otherwise H-terminated Si(001)-2×1, band of the symmetric B-H stretch of BH2 bonded to two Si (one mode per cell) at the reacting site after the step B2H6(g) → BH3* + BH3(g) (at the two atoms of one dimer (bare Si and bare Si)), cell covering 2.4 square nanometres
functional: rev-vdW-DF2
remark: the product may have lower forms
mean internuclear distance r of the bonds taking part in the stretch: 1.206 Å

α-cristobalite SiO2(101) with 4.9 single silanols per nm², band of the antisymmetric Hf-Cl stretch of Cl bonded to Hf (one mode per cell) at the reacting site before the step O-HfCl3* + H2S → O-HfCl2(SH)* + HCl (earlier: HfCl4 binds at O-H and loses Cl as HCl), 1.6 nm² cell
functional: PBEsol
mean internuclear distance r of the bonds taking part in the stretch: 2.369 Å